With DFT (r2SCAN), we obtain for AcMgIO6 (P312, no. 149) an electron density of states mass of 0.58 m_e, an effective density of conduction states at 300 K of 1.1e+19 per cm³, a distance to the next conduction band of 4.06 eV, a hole mass of 4.9 m_e, a hole density of states mass of 14 m_e and an effective density of valence states at 300 K of 1.3e+21 per cm³. With r2SCAN+rVV10, we obtain for HgZnTe2 (I-42d, no. 122) an electron density of states mass of 0.052 m_e, an effective density of conduction states at 300 K of 3e+17 per cm³, a distance to the next conduction band of 1.23 eV, a hole mass of 0.49 m_e, a hole density of states mass of 0.95 m_e and an effective density of valence states at 300 K of 2.3e+19 per cm³. Calculations on CdC5ONH5Cl2 (C2/c, no. 15) with r2SCAN+rVV10 yield an electron density of states mass of 6.5 m_e, an effective density of conduction states at 300 K of 4.1e+20 per cm³, a distance to the next conduction band of 0.40 eV, a hole mass of 4.1 m_e, a hole density of states mass of 5.0 m_e and an effective density of valence states at 300 K of 2.8e+20 per cm³. Calculations on Ag2CdIBr3 (P1, no. 1) with r2SCAN+rVV10 yield an electron density of states mass of 0.27 m_e, an effective density of conduction states at 300 K of 3.6e+18 per cm³, a distance to the next conduction band of 2.43 eV, a hole mass of 1.2 m_e, a hole density of states mass of 1.7 m_e and an effective density of valence states at 300 K of 5.4e+19 per cm³. With r2SCAN+U+rVV10, we obtain for CaFe2Br8 (C2/m, no. 12) an electron density of states mass of 10 m_e, an effective density of conduction states at 300 K of 8e+20 per cm³, a distance to the next conduction band of its spin of 0.00 eV, a hole mass of 4.5 m_e, a hole density of states mass of 5.5 m_e and an effective density of valence states at 300 K of 3.2e+20 per cm³. Calculations on Ag2B2SeS3 (C2, no. 5) with DFT (r2SCAN) yield an electron density of states mass of 0.39 m_e, an effective density of conduction states at 300 K of 6e+18 per cm³, a distance to the next conduction band of 0.60 eV, a hole mass of 1.1 m_e, a hole density of states mass of 1.5 m_e and an effective density of valence states at 300 K of 4.5e+19 per cm³. With DFT (r2SCAN), we obtain for BiAsO3 (P21/c, no. 14) an electron density of states mass of 1.7 m_e, an effective density of conduction states at 300 K of 5.7e+19 per cm³, a distance to the next conduction band of 0.09 eV, a hole mass of 1.9 m_e, a hole density of states mass of 3.0 m_e and an effective density of valence states at 300 K of 1.3e+20 per cm³. With r2SCAN+rVV10, we obtain for C26H34N2O4 (P1) an electron density of states mass of 12 m_e, an effective density of conduction states at 300 K of 1.1e+21 per cm³, a distance to the next conduction band of 0.03 eV, a hole mass of 28 m_e, a hole density of states mass of 16 m_e and an effective density of valence states at 300 K of 1.6e+21 per cm³. With r2SCAN+rVV10, we obtain for rhombohedral CsGeI3 an electron density of states mass of 0.35 m_e, an effective density of conduction states at 300 K of 5.1e+18 per cm³, a distance to the next conduction band of 0.22 eV, a hole mass of 0.13 m_e, a hole density of states mass of 0.12 m_e and an effective density of valence states at 300 K of 1.1e+18 per cm³. With r2SCAN+U, we obtain for LiWF6 (P-1, no. 2) an electron density of states mass of 14 m_e, an effective density of conduction states at 300 K of 1.3e+21 per cm³, a distance to the next conduction band of its spin of 0.01 eV, a distance to the conduction bottom of the other spin of 0.47 eV, a hole mass of 15 m_e and a hole density of states mass of 7.9 m_e. With DFT (r2SCAN), we obtain for LiAcO2 (Cmcm, no. 63) an electron density of states mass of 0.59 m_e, an effective density of conduction states at 300 K of 1.1e+19 per cm³, a distance to the next conduction band of 1.97 eV, a hole mass of 1.1 m_e, a hole density of states mass of 3.4 m_e and an effective density of valence states at 300 K of 1.6e+20 per cm³. Calculations on Rb2HfBr5F (I4mm, no. 107) with r2SCAN+rVV10 yield an electron density of states mass of 3.9 m_e, an effective density of conduction states at 300 K of 1.9e+20 per cm³, a distance to the next conduction band of 0.54 eV, a hole mass of 1.3 m_e, a hole density of states mass of 3.2 m_e and an effective density of valence states at 300 K of 1.5e+20 per cm³.